DFT results

With GGA-PBEsol, we obtain for the band of the Si-O stretch of OH bonded to Si (mixed with the bend of OH bonded to Si; motion of the slab's own bonds; the higher in wavenumber of 2 such; one mode per cell) at the reacting site after the step O-H* + SiCl4 → O-SiCl3* + HCl on amorphous SiO2 with 4.1 OH/nm² (in-plane cell area of 1.5 nm²) (remark: one small patch, and a learned potential made the glass; another conformer than in r2SCAN+rVV10; the product may have lower forms) a mean bond length ⟨r⟩ of the stretching bonds of 1.638 Å.
With PBEsol on HSE06 geometries, we obtain for a Vac_O-Ca_Al pair in alpha-aluminum oxide (#167) (charge 0, spin 1/2, about C1 symmetry, nucleus: Al with 5 O at 1.76 to 1.98 Å, 3.79 Å from the atom with the most spin) (remark: the isotropic part lacks core polarization) an isotropic ²⁷Al HFCC of 40.9 MHz and a b(²⁷Al) = (A∥ − A_iso)/2 of 5.44 MHz.
With r2SCAN+rVV10, we obtain for the band of the Al-Cl stretch of Cl bonded to Al (one mode per cell) at the reacting site after the step AlCl3 → AlCl2* + Cl* on clean Ir(111) (in-plane cell area of 1.0 nm²) (remark: such values missed their lab check in r2SCAN+rVV10; the product may have lower forms) a harmonic vibrational wavenumber ν̃ of 565 cm^-1.
Calculations on C on O's site next to Lu on Hf's site in monoclinic HfO2 (P21/c) (charge +3, on the O site with 3 Hf at 2.04 to 2.14 Å) with r²SCAN yield an atoms-in-molecules (AIM) charge of one oxygen atom 1.2 Å from the defect's center of -1.36 e, an atoms-in-molecules (AIM) charge of one oxygen atom 2.0 Å from the defect's center of -1.36 e, an atoms-in-molecules (AIM) charge of one oxygen atom 2.2 Å from the defect's center of -1.35 e, an atoms-in-molecules (AIM) charge of one hafnium atom 2.6 Å from the defect's center of 2.65 e, an O Bader charge averaged over 2 atoms located 2.8 Å from the center of the defect of -1.34 e and an atoms-in-molecules (AIM) charge of one hafnium atom 2.9 Å from the defect's center of 2.64 e.